Formula	Symmetry	Method	Result
CaNiP2O7	P-1, triclinic	r2SCAN+U shifted to the HSE06 gap	principal refractive index at 589 nm (5° from a) 1.69; c-axis refractive index at 589 nm 1.70; principal refractive index at 589 nm approximately along b* 1.71
MgNbNi6	P4/mmm	r2SCAN meta-GGA	Im ε_inter at ħω = 0.5 eV 28; Im ε_inter at ħω = 0.75 eV 38; Im ε_inter at ħω = 1 eV 51; Im ε_inter at ħω = 1.25 eV 54; Im ε_inter at ħω = 1.5 eV 49; Im ε_inter at ħω = 2 eV 38
jarandolite CaB3O4(OH)3	-	r2SCAN meta-GGA	formation energy per atom -2.29 eV/atom
ordered Rb0.5Li0.5PbBr3	R3, rhombohedral	r2SCAN+rVV10 shifted to the HSE06 gap	static index of refraction (electronic only) 2.03; optical permittivity ε_opt 4.14; real refractive index (589 nm) 2.14; double refraction at long wavelengths 0.005; Δn(589 nm) 0.002; Abbe's number 13